First-principles data

crystal  space group  case  functional  remark  result
Fe4SbAs  No. 74  -  HSE06 hybrid DFT  -  electronic density of states near the Fermi level (within about 0.4 eV) 0.333 states/eV per atom; spin polarization P close to the Fermi level -24.22 %; maximum spin magnetic moment on a single atom 3.239 μB
YZnNiGe2  No. 119  -  r2SCAN meta-GGA  -  average volume per atom 17 Å³ per atom
ZrCo3B  No. 221  -  GAM  -  isotropic Poisson ratio (VRH) 0.254; speed of sound (longitudinal, polycrystalline) 6.895 km/s; transverse elastic wave velocity in the polycrystal 3.960 km/s; Debye temperature (elastic) 581.6 K
ScAlN2  No. 160  -  HSE06 hybrid DFT  -  theoretical lowest direct bandgap 3.935 eV
SrMn2Sb2  I4/mmm  at 0.5 GPa  DFT (PBEsol)  without LO-TO splitting  highest optical phonon frequency at Γ 219 1/cm
Mg3Hg2ZnTe6  No. 156  -  DFT (PBEsol)  doubtful  lattice thermal conductivity parallel to c (300 K) 1.009 W/m·K
SrMgAsBr  No. 129  -  DFT (PBEsol)  without LO-TO splitting  highest optical phonon frequency at Γ 272 1/cm
Ti3HfC3N  No. 38  in the unit cell of Ti3NbC3N  AM05  -  theoretical electronic band gap 0.0 eV